{"compound": "tetragonal Sr₂CoZnN", "space_group": "P4/mmm, #123", "method": "r2SCAN", "imaginary part of the interband dielectric function at 0.5 eV": 41, "imaginary part of the interband dielectric function at 0.75 eV": 35, "imaginary part of the interband dielectric function at 1 eV": 28, "imaginary part of the interband dielectric function at 1.25 eV": 17, "imaginary part of the interband dielectric function at 1.5 eV": 9.1, "imaginary part of the interband dielectric function at 2 eV": 9.6}
{"compound": "orthorhombic WCr", "space_group": "Imma, #74", "method": "r2SCAN", "imaginary part of the interband dielectric function at 0.5 eV": 38, "imaginary part of the interband dielectric function at 0.75 eV": 36, "imaginary part of the interband dielectric function at 1 eV": 61, "imaginary part of the interband dielectric function at 1.25 eV": 58, "imaginary part of the interband dielectric function at 1.5 eV": 39, "imaginary part of the interband dielectric function at 2 eV": 32}
{"compound": "FeCuGe", "space_group": "P4/nmm", "method": "r2SCAN", "imaginary part of the interband dielectric function at 0.5 eV": 38, "imaginary part of the interband dielectric function at 0.75 eV": 31, "imaginary part of the interband dielectric function at 1 eV": 29, "imaginary part of the interband dielectric function at 1.25 eV": 22, "imaginary part of the interband dielectric function at 1.5 eV": 16, "imaginary part of the interband dielectric function at 2 eV": 18}
{"compound": "orthorhombic U₃Fe₂Ge₇", "space_group": "Cmmm, #65", "method": "r2SCAN", "imaginary part of the interband dielectric function at 3 eV": 15, "imaginary part of the interband dielectric function at 5 eV": 13}
{"compound": "PdAu3Bi4", "space_group": "Pmm2", "method": "r2SCAN", "imaginary part of the interband dielectric function at 0.5 eV": 89, "imaginary part of the interband dielectric function at 0.75 eV": 51, "imaginary part of the interband dielectric function at 1 eV": 36, "imaginary part of the interband dielectric function at 1.25 eV": 31, "imaginary part of the interband dielectric function at 1.5 eV": 31, "imaginary part of the interband dielectric function at 2 eV": 21}
{"compound": "orthorhombic ScPdIn₂", "space_group": "Cmcm, #63", "method": "r2SCAN", "imaginary part of the interband dielectric function at 0.5 eV": 45, "imaginary part of the interband dielectric function at 0.75 eV": 34, "imaginary part of the interband dielectric function at 1 eV": 33, "imaginary part of the interband dielectric function at 1.25 eV": 30, "imaginary part of the interband dielectric function at 1.5 eV": 26, "imaginary part of the interband dielectric function at 2 eV": 16}
{"compound": "tetragonal SrIrPdGe₂", "space_group": "P4/nmm, #129", "method": "r2SCAN", "imaginary part of the interband dielectric function at 3 eV": 6.2, "imaginary part of the interband dielectric function at 5 eV": 5.3}
{"compound": "hexagonal BaNi₃Si₂", "space_group": "P6₃/mmc, #194", "method": "r2SCAN", "imaginary part of the interband dielectric function at 3 eV": 7.9, "imaginary part of the interband dielectric function at 5 eV": 6.4}